Simulation summary

Formula & Space group & Case & Theory & Remark & Result & measured \\
\hline
Ni$_2$AuCuSn$_4$ & #164 & - & HSE06 hybrid DFT & doubtful: it includes the strain energy of another functional's geometry & energy of formation -0.20 eV/atom & - \\
Ba3PbMg2F12 & Amm2 & - & HSE06 hybrid DFT & - & volume 14.8 Å³/atom & - \\
6H-ZnS & No. 186 & substitutional B on the Zn site (site 2 of 3), sublattice concentration 1/18 & HSE06 hybrid DFT & doubtful: the k-mesh, or the interpolation on it, may be too coarse & computed widest gap near the Fermi level 2.855 eV; computed gap between filled and empty levels 0.000 eV & undoped ZnS (6H, P63mc): band gap = 3.84 eV \\
BaAgCrTe$_3$ & #11 & (001) surface plane, 9.5 Å thick & GGA-PBEsol & - & work function 4.97 eV & - \\
MgAc$_2$NiO$_6$ & #225 & - & HLE17 & - & computed widest gap near the Fermi level 0.916 eV; computed gap between filled and empty levels 0.916 eV & - \\
SrPbSe$_2$ & #123 & (110) surface plane, 18.4 Å thick & HISS+SOC & doubtful: it includes the strain energy of another functional's geometry & surface energy 0.25 J/m2 & - \\
AgNiS$_2$ & #194 & (11$\bar{2}$0) surface plane, 6.6 Å thick & GGA-PBEsol & - & density of states within about 0.2 eV of the Fermi level 0.703 states/eV per atom & - \\
BaCaAg$_2$TeSF$_2$ & #44 & - & SevenNet-l3i5 (machine-learned potential) & doubtful: the cell and its end members may not have kept one structure & energy of mixing from BaCaAg2Te2F2 and BaCaAg2S2F2 in the P4mm structure 13.26 meV/atom & - \\
Mg$_3$S$_2$Se & #71 & (100) surface plane, 3.7 Å thick & r2SCAN+SOC & - & computed band gap 2.63 eV & - \\
BaVAs$_2$O$_8$ & #12 & (100) surface plane, 8.2 Å thick & r2SCAN meta-GGA & - & surface energy 0.79 J/m2 & - \\
MoIr2Al & P4/mmm & (110) surface, 8.0 Å film & HISS & doubtful: it includes the strain energy of another functional's geometry & surface energy 3.28 J/m2 & - \\
W$_6$Nb$_5$MoPt$_4$ & #121 & - & r2SCAN meta-GGA & doubtful: it includes the strain energy of another functional's geometry & energy of mixing from W3Mo3Pt2 and W3Nb3Pt2 in the P-4m2 structure 2.370 meV/atom & - \\
GaAlB$_2$P$_4$ & #8 & - & BEEF-vdW & - & hole mass (harmonic mean over directions) 0.302 m_e & - \\
Si8C2Sn3Ge3 & C2 & - & r2SCAN meta-GGA & - & density of states within about 0.4 eV of the Fermi level 0.092 states/eV per atom; energy of mixing from Si4CGe3 and Si4CSn3 in the Pmm2 structure 24.61 meV/atom & - \\
ScCuSe2 & - & (110) film, about 11 Å thick (on the ordered crystal's own axes) & HSEsol & - & computed band gap 1.73 eV & - \\
MnCo$_5$Zn$_2$ & #139 & (100) surface plane, 8.0 Å thick & GGA-PBEsol & - & density of states within about 0.2 eV of the Fermi level 1.139 states/eV per atom; spin polarisation near the Fermi level -43.80 %; largest spin moment on one atom 3.310 μB & - \\